Compound, Symmetry, Method, Remark, K/μ, Longitudinal elastic wave velocity (vl) [km s⁻¹], Transverse acoustic velocity [km s⁻¹], Average acoustic velocity [km s⁻¹], Debye temperature [K], Minimum lattice thermal conductivity κ_min [W/mK]
Pt-Zn-Al compound Pt6Zn5Al, "Immm, no. 71", r²SCAN, "metallic, and in good metals electrons carry most of the heat", 2.55, 4.52, 2.29, 2.57, 316, 0.86